Computed values

Fe2IrTcO8 (P2); r²SCAN; formation energy ΔEcp relative to the most competing phases 69 meV/atom; E_coh 5.16 eV atom⁻¹; DOS at EF 0.23 per eV per atom
WNiB (Cmcm); r²SCAN; formation energy ΔEcp relative to the most competing phases 105 meV/atom; DOS at EF 0.49 per eV per atom
monoclinic Cu2GeS3 (Cc); r²SCAN; formation energy ΔEcp relative to the most competing phases 18 meV/atom; E_coh 3.82 eV atom⁻¹
Th3MnSb4N2 (P4/nmm); r²SCAN; formation energy ΔEcp relative to the most competing phases 7 meV/atom